Simulation summary

DFT-PBE gives Cu3In5 [Pm] (biaxial ε∥ = -1.5%, (001) plane) a density of states within about 0.2 eV of the Fermi energy of 0.346 states/eV per atom. LAK predicts that Zr2Ag [I4/mmm] (at 6 gigapascals) has a density of states within about 0.2 eV of the Fermi energy of 0.575 states/eV per atom and a mean Fermi speed of 4.532 10⁵ m/s. DFT (LDA) gives LaTe3 [Cmcm] (+2% axial strain along [010] at fixed cross-section) a density of states within about 0.2 eV of the Fermi energy of 0.260 states/eV per atom, an elastic strain energy of 1.771 meV per atom and a stress along the uniaxial loading direction (positive for tension) of 0.861 GPa. optB86b-vdW gives MoVS2Te2 [P-6m2] a density of states within about 0.2 eV of the Fermi energy of 0.434 states/eV per atom, a near-EF spin polarization of -30.39 % and a highest spin magnetic moment among all atomic sites of 0.694 μB. DFT-PBEsol gives FeSi-type MnSi (biaxial ε∥ = -1.5%, (001) plane) a density of states within about 0.2 eV of the Fermi energy of 0.673 states/eV per atom, a near-EF spin polarization of -40.78 % and a highest spin magnetic moment among all atomic sites of 0.932 μB. When unstrained MnSi (cubic B20, P213) is measured, the ordered moment is 0.4 μB (for Mn, helimagnetic ordered state). optB88-vdW predicts that CoNiAl2 [P21] has a density of states within about 0.2 eV of the Fermi energy of 0.746 states/eV per atom. r²SCAN+rVV10 predicts that ZrHg3 [Pm-3m] has a density of states within about 0.2 eV of the Fermi energy of 0.814 states/eV per atom, a mean Fermi speed of 4.011 10⁵ m/s, a Hill-averaged shear modulus GH of 28.99 GPa, a modulus of elasticity (Hill average) of 79.33 GPa, a c11 of 118.2 GPa and a c12 of 91.33 GPa. DFT-r2SCAN predicts that ordered Mg0.5Cd0.25Zn0.25Se [P4/mmm] (biaxial ε∥ = -0.75%, (110) plane) (remark: doubtful) has a density of states within about 0.2 eV of the Fermi energy of 0.061 states/eV per atom. DFT-PBE gives Ni2GaAl [P4/mmm] (+2% biaxial strain in the (110) plane, other dimensions held) a density of states within about 0.2 eV of the Fermi energy of 0.445 states/eV per atom, a mean Fermi speed of 6.693 10⁵ m/s, an elastic strain energy of 9.671 meV per atom and an average in-plane stress (tensile positive) of 5.975 GPa. DFT-PBEsol predicts that AgCuSn2 [P3m1] has a density of states within about 0.2 eV of the Fermi energy of 0.438 states/eV per atom, a direction-averaged ωp of 8.442 eV, an unscreened plasma energy in the basal plane of 8.421 eV and an intraband plasma energy for polarisation parallel to the c axis of 8.485 eV. DFT-r2SCAN gives ZrN [P6_3/mmc] (under uniaxial strain of +0.5% in the [0001] direction) a density of states within about 0.2 eV of the Fermi energy of 0.272 states/eV per atom, an elastic strain energy of 0.466 meV per atom and a stress along the uniaxial loading direction (positive for tension) of 2.536 GPa. DFT-r2SCAN predicts that Ti4CN3 [C2/m] has a density of states within about 0.2 eV of the Fermi energy of 0.353 states/eV per atom. DFT-PBE predicts that Sr2TiNbO6 [P4/mmm] has a density of states within about 0.2 eV of the Fermi energy of 0.192 states/eV per atom. DFT (LDA) gives body-centered cubic W a density of states within about 0.2 eV of the Fermi energy of 0.468 states/eV per atom and a mean Fermi speed of 8.255 10⁵ m/s. DFT-PBEsol gives Zn7Mg [P-6m2] a density of states within about 0.2 eV of the Fermi energy of 0.229 states/eV per atom. DFT-PBE gives Sr2MoO4 [I4/mmm] (at 6 GPa) a density of states within about 0.2 eV of the Fermi energy of 0.353 states/eV per atom. DFT-PBE gives B11 TiAg [P4/nmm] a density of states within about 0.2 eV of the Fermi energy of 0.485 states/eV per atom. DFT-r2SCAN gives WCrP4 [Cm] (lattice fixed to that of WReP4) a density of states within about 0.2 eV of the Fermi energy of 0.181 states/eV per atom. DFT-PBEsol gives TaWC2 [P4/mmm] (biaxial ε∥ = -1.5%, (001) plane) a density of states within about 0.2 eV of the Fermi energy of 0.385 states/eV per atom, a mean Fermi speed of 8.482 10⁵ m/s and an average in-plane stress (tensile positive) of -15.66 GPa. DFT-r2SCAN predicts that α-Ti has a density of states within about 0.2 eV of the Fermi energy of 0.913 states/eV per atom. vdW-DF predicts that Nb2Mo2CO3 [P3m1] has a density of states within about 0.2 eV of the Fermi energy of 0.528 states/eV per atom. RPBE predicts that Ni4FeRu3 [R-3m] (at 5 GPa) has a density of states within about 0.2 eV of the Fermi energy of 1.426 states/eV per atom, a near-EF spin polarization of -17.42 % and a highest spin magnetic moment among all atomic sites of 2.628 μB. SCAN predicts that MgCoO2 [P4/mmm] has a density of states within about 0.2 eV of the Fermi energy of 0.335 states/eV per atom, a mean Fermi speed of 3.531 10⁵ m/s, a near-EF spin polarization of -73.10 % and a highest spin magnetic moment among all atomic sites of 1.139 μB. r²SCAN+rVV10 gives CrSi2 [I4/mmm] (remark: doubtful) a density of states within about 0.2 eV of the Fermi energy of 0.057 states/eV per atom.